With HSE06 hybrid DFT, we obtain for full-Heusler ScPd$_{2}$Sn an electronic density of states near the Fermi level (within about 0.4 eV) of 0.356 states/eV per atom.

With MVS, we obtain for neutral Ca on the Pd site (Ca$_{\mathrm{Pd}}$) (5-fold site) in Ca$_{2}$PtPd$_{3}$Ga$_{4}$ (space group P$\bar{4}$m2) (30-atom supercell) an electronic density of states near the Fermi level (within about 0.4 eV) of 0.412 states/eV per atom.

With r2SCAN meta-GGA, we obtain for Nb5PdSe8 (space group Pm) (middle pair) an electronic density of states near the Fermi level (within about 0.4 eV) of 0.415 states/eV per atom and an energy of the pair relative to the two isolated defects of 0.342 eV.

With WC, we obtain for Zn substituting for Pt (Zn$_{\mathrm{Pt}}$) in fluorite-type platinum dialuminide (space group Fm$\bar{3}$m) (x_Zn = 25%) an electronic density of states near the Fermi level (within about 0.4 eV) of 0.353 states/eV per atom.

Calculations on a neutral Mg monovacancy (V$_{\mathrm{Mg}}$) in BaMg$_{2}$AgIn (space group I4mm) (45-atom supercell) with r2SCAN meta-GGA yield an electronic density of states near the Fermi level (within about 0.4 eV) of 0.665 states/eV per atom.

Calculations on a neutral Bi vacancy in Ba3Bi4O12 (space group Im-3) (38-atom cell) with optPBE-vdW yield an electronic density of states near the Fermi level (within about 0.4 eV) of 0.650 states/eV per atom.

With HSE06+D3(BJ), we obtain for V substituting for Nb in 2H-NbSe2 (space group P63/mmc) (1 in 8) an electronic density of states near the Fermi level (within about 0.4 eV) of 0.181 states/eV per atom, a spin polarization near the Fermi level of -48.89 %, a total spin magnetic moment of the cell of 7.428 μ_B and a largest local spin magnetic moment μ$_{spin}$ of 1.733 μ_B.

Calculations on Ta$_{8}$Cr (space group I4/mmm) with HISS yield an electronic density of states near the Fermi level (within about 0.4 eV) of 0.968 states/eV per atom.

With AM05, we obtain for Ti$_{6}$Nb$_{3}$FeCo$_{2}$ (space group Cmmm) an electronic density of states near the Fermi level (within about 0.4 eV) of 0.995 states/eV per atom, a spin polarization near the Fermi level of 0.57 % and a largest local spin magnetic moment μ$_{spin}$ of 0.370 μ_B.

Calculations on As substituting for Cu (As$_{\mathrm{Cu}}$) in L12 AuCu$_{3}$ (substituted fraction x = 1/24) with HSE06 hybrid DFT yield an electronic density of states near the Fermi level (within about 0.4 eV) of 0.250 states/eV per atom.

Calculations on Hf substituting for Ta (Hf$_{\mathrm{Ta}}$) in Ti$_{5}$Ta (space group P$\bar{6}$2m) (substituted fraction x = 1/6) with mBEEF yield an electronic density of states near the Fermi level (within about 0.4 eV) of 1.325 states/eV per atom.

With r2SCAN meta-GGA, we obtain for La substituting for Yb (La$_{\mathrm{Yb}}$) in YbRhIn$_{5}$ (space group P4/mmm) (substituted fraction x = 1/4) (remark: doubtful) an electronic density of states near the Fermi level (within about 0.4 eV) of 1.071 states/eV per atom.

With DFT (PBEsol), we obtain for a neutral Ni monovacancy (V$_{\mathrm{Ni}}$) (site 4 of 4) in RhNi$_{4}$CuAl$_{6}$ (space group Amm2) (24-atom supercell) an electronic density of states near the Fermi level (within about 0.4 eV) of 0.383 states/eV per atom.

With HSE06 hybrid DFT, we obtain for Y$_{4}$PtAl$_{3}$ (space group Pmm2) an electronic density of states near the Fermi level (within about 0.4 eV) of 0.610 states/eV per atom.

With r2SCAN meta-GGA, we obtain for Ta$_{4}$MoSe$_{10}$ (space group Cm) an electronic density of states near the Fermi level (within about 0.4 eV) of 0.519 states/eV per atom.

Calculations on a neutral B interstitial in Pd3Cu13 (space group Amm2) (32-atom cell) with r2SCAN meta-GGA yield an electronic density of states near the Fermi level (within about 0.4 eV) of 0.278 states/eV per atom.